Simulation summary

Formula	Case	Functional	Remark	ETS − E(gas-phase reactant) [eV]
dissociation of TiBr4* into TiBr3* and Br* on the Si-terminated C54 TiSi2(111) surface precovered with 17.6 H atoms/nm²	slab cell with a surface area of 1.36 nm²	optB88-vdW//rev-vdW-DF2	the same calculation in rev-vdW-DF2 missed its lab check on clean surfaces' barriers; the layer has a lower arrangement that the search missed; the surface itself rearranges; the search may have missed a lower arrangement of the layer; may include a further rebuilding of the surface	0.22
the reaction (CH3)3CNH2* → (CH3)3CNH* + H* on Mo(110) precovered with 1.7 PhEt per nm²	1.75 nm² cell, PhEt: ethylbenzene	rev-vdW-DF2	this method missed its lab check on clean surfaces' barriers; the barrier may be too high, as the path starts above the reactants' lowest state; the layer rearranges into a higher form than its reference, and a lower one may exist; the search may have missed a lower arrangement of the layer; any barrier to entering the layer is left out	-0.21
the reaction Ir(Me-amd)(CO)2* → Ir(CO)2* + Me-amd* on Ir(111) precovered with 6.2 CH3 per nm²	1.61 nm² cell, Me-amd: N,N'-dimethylacetamidinate	RPBE//rev-vdW-DF2	a lower path may have been missed; the saddle is mainly another motion than the bond's breaking	3.10
the reaction Cu(hfac)(cod)* → Cu(hfac)* + cod* on Al-terminated θ-CuAl2(001) precovered with 15.9 Al per nm²	1.83 nm² cell, cod: 1,5-cyclooctadiene, hfac: hexafluoroacetylacetonate	RPBE//rev-vdW-DF2	the saddle has no imaginary mode on a rigid slab; the surface itself rearranges	-0.25